Computed values

O vacancy near the interface of orthorhombic Hf0.5Zr0.5O2(100) on amorphous Al2O3, 5.1 Å into the amorphous Al2O3 from interface 2, at a site bonded to 3 Al by r2SCAN (remark: one site in one model; a metastable level in HSE06; a lower structure may be missing; the same calculation in HSE06 missed its lab check) → transition level above valence band of orthorhombic Hf0.5Zr0.5O2 (+2/+1) 2.43 eV